Simulation summary

We ran HSE06 on antiperovskite Li₃SeF and found that its calculated band gap Eg is 5.04 eV.
When CuS₂ (space group Pnnm) is calculated with vdW-DF3-opt2, the formation energy is -0.20 eV atom⁻¹.